{"formula": "CoFe₃B₄", "sg": "Cm", "xc": "DFT-LDA", "remark": "doubtful: it includes the strain energy of another functional's geometry", "formation energy referenced to the Cmcm phases of FeB and CoB [meV/atom]": 7.683}